transition-state theory on optB88-vdW//r²SCAN+rVV10 gives the reaction OH* + BuPO3H2 → O2P(OH)Bu* + H2O (BuPO3H2 = butylphosphonic acid) on Cu native-oxide surrogate, Cu₂O(100) with 5.6 bridging OH per square nanometer (1.43 nm² supercell, gas pressure 10 Pa) (remark: r2SCAN+rVV10 missed its lab check on sticking probabilities) an Arrhenius activation energy of the reaction from the adsorbed state at 250 °C of 0.43 eV, a decadic logarithm of the rate coefficient in s⁻¹ for reaction out of the adsorbed state at 250 °C of 8.8 and a log10 of the reaction probability at 250 °C of 0.0.
transition-state theory on r²SCAN+rVV10 predicts that the reaction HfCpCl3 → Hf(C5H5)Cl2* + Cl* (HfCpCl3 = trichloro(cyclopentadienyl)hafnium) on bare Cu(111) slab (0.88 nm² supercell, gas pressure 10 Pa) (remark: this method missed its lab check on sticking probabilities) has an Arrhenius activation energy of the reaction from the adsorbed state at 250 °C of 0.08 eV, a log10 of the prefactor of the reaction from the adsorbed state in s⁻¹ at 250 °C of 12.6, a decadic logarithm of the rate coefficient in s⁻¹ for reaction out of the adsorbed state at 250 °C of 11.9, a log10 of the rate constant of the reverse reaction in s⁻¹ at 250 °C of 10.1 and a log10 of the forward rate per site in s⁻¹ at 250 °C, ignoring the reverse reaction of 4.1.
transition-state theory on rev-vdW-DF2//r²SCAN+rVV10 predicts that the reaction [C4H11O3P]* + Mo(PhEt)2 → [C4H11O3P]Mo(PhEt)* + PhEt (Mo(PhEt)2 = bis(ethylbenzene)molybdenum) at a full inhibitor layer of butylphosphonic acid (bound by BuPO3H2 → PC4H10O3* + ½ H2; 5.4 per nm²) on bare W(110) (1.48 nm² cell, gas at 10 Pa) (remark: not checked against measurements; from a constrained structure, not a true saddle; with estimated vibrations) has an Arrhenius activation energy of the reaction from the adsorbed state at 250 °C of 6.81 eV, a decadic logarithm of the rate coefficient in s⁻¹ for reaction out of the adsorbed state at 250 °C of -53.9 and a log10 of the reaction probability at 250 °C of -68.0.
transition-state theory on optB88-vdW//r²SCAN+rVV10 predicts that the reaction Ru(EtCp)2 → C14H17Ru* + H* (by C-H scission; Ru(EtCp)2 = bis(ethylcyclopentadienyl)ruthenium) at a full inhibitor layer of acetic acid (bound by AcOH + OH* → C2H3O2* + H2O; 5.7 per nm²) on wz-CoO(0001) with 5.7 bridging OH nm⁻², as a model of the native oxide on cobalt (1.40 nm² supercell, gas pressure 10 Pa) (remark: not checked against measurements; a higher saddle may lie on the way; this method nearly closes the oxide's gap; with estimated vibrations) has an Arrhenius activation energy of the reaction from the adsorbed state at 250 °C of 2.51 eV, a decadic logarithm of the rate coefficient in s⁻¹ for reaction out of the adsorbed state at 250 °C of -11.0, a log10 of the rate constant of the reverse reaction in s⁻¹ at 250 °C of 11.7 and a log10 of the forward rate per site in s⁻¹ at 250 °C, ignoring the reverse reaction of -18.3.
transition-state theory on optB88-vdW//r²SCAN+rVV10 gives the reaction IMe → C5H7N2* + H* (by C-H scission, on the surface's metal atoms; IMe = 1,3-dimethylimidazol-2-ylidene) on clean TiN(100) (1.16 nm² supercell, gas pressure 10 Pa) (remark: r2SCAN+rVV10 missed its lab check on sticking probabilities) an Arrhenius activation energy of the reaction from the adsorbed state at 250 °C of 1.33 eV, a decadic logarithm of the rate coefficient in s⁻¹ for reaction out of the adsorbed state at 250 °C of -0.2, a log10 of the rate constant of the reverse reaction in s⁻¹ at 250 °C of 1.1 and a log10 of the reaction probability at 250 °C of -4.3.
transition-state theory on r²SCAN+rVV10 gives the reaction O-H* + MoO2Cl2 → O-MoO2Cl* + HCl at a full inhibitor layer of dichlorodimethylsilane (bound by SiMe2Cl2 + H* → SiC2H6Cl* + HCl; 3.6 per nm²), less one molecule per cell, on a-Al₂O₃ with a surface OH coverage of 7.2 per nm² (1.11 nm² supercell, gas pressure 10 Pa) (remark: not checked against measurements; one patch of a glass that a learned potential made; the slab has a lower form; with estimated vibrations) an Arrhenius activation energy of the reaction from the adsorbed state at 400 °C of 1.23 eV, a log10 of the prefactor of the reaction from the adsorbed state in s⁻¹ at 400 °C of 11.4, a decadic logarithm of the rate coefficient in s⁻¹ for reaction out of the adsorbed state at 400 °C of 2.2, a log10 of the rate constant of the reverse reaction in s⁻¹ at 400 °C of 10.7 and a log10 of the reaction probability at 400 °C of -10.4.
transition-state theory on r²SCAN+rVV10 gives the reaction O-H* + HfCp(NMe2)3 → O-Hf(C5H5)(NMe2)2* + HNMe2 (HfCp(NMe2)3 = (cyclopentadienyl)tris(dimethylamido)hafnium) at a full inhibitor layer of iodoethane (bound by EtI → C2H5* + I*; 1.7 per nm²) on a-HfO₂ with a surface OH coverage of 6.7 per nm² (1.19 nm² supercell, gas pressure 10 Pa) (remark: not checked against measurements; from a constrained structure, not a true saddle; one patch of a glass that a learned potential made; with estimated vibrations) an Arrhenius activation energy of the reaction from the adsorbed state at 250 °C of 0.71 eV, a log10 of the prefactor of the reaction from the adsorbed state in s⁻¹ at 250 °C of 8.1, a decadic logarithm of the rate coefficient in s⁻¹ for reaction out of the adsorbed state at 250 °C of 1.2 and a log10 of the reaction probability at 250 °C of -8.9.
transition-state theory on ωB97M-V//r²SCAN+rVV10 predicts that the reaction O-H* + RuCpEt(CO)2 → O-RuEt(CO)2* + CpH (RuCpEt(CO)2 = dicarbonyl(cyclopentadienyl)(ethyl)ruthenium) on hydroxylated m-ZrO₂(1̄11) with 4.5 × 10¹⁴ bridging OH/cm² (1.33 nm² supercell, gas pressure 10 Pa) (remark: r2SCAN+rVV10 missed its lab check on sticking probabilities) has an Arrhenius activation energy of the reaction from the adsorbed state at 250 °C of 1.64 eV, a decadic logarithm of the rate coefficient in s⁻¹ for reaction out of the adsorbed state at 250 °C of -2.3, a log10 of the rate constant of the reverse reaction in s⁻¹ at 250 °C of 11.2 and a log10 of the reaction probability at 250 °C of -15.5.